DFT results

HSE06 gives Cd at the Ga position next to Fe at the Ga position (Cd_Ga–Fe_Ga) in GaN (charge 0, spin 2, about C1 symmetry, nucleus: Cd with 4 N at 2.16 to 2.24 Å, part of the defect, 3.2 Å from the atom with the most spin) (remark: the isotropic part lacks core polarization) an isotropic ¹¹¹Cd hyperfine coupling a of -49.0 MHz and an axial ¹¹¹Cd hyperfine coupling b (A∥ = a + 2b) of 3.28 MHz.
r²SCAN on HSE06 geometries predicts that Cd at the Si position (Cd_Si) in zinc-blende Si0.5Ge0.5 in F-43m (an ordered alloy, charge -1, spin 1/2, about Cs symmetry, nucleus: Cd with 4 Ge at 2.51 to 2.63 Å, part of the defect, 2.63 Å from the atom with the most spin) (remark: sensitive to the k-mesh; the isotropic part lacks core polarization) has an isotropic ¹¹¹Cd hyperfine coupling a of 104 MHz and an axial ¹¹¹Cd hyperfine coupling b (A∥ = a + 2b) of -52.7 MHz.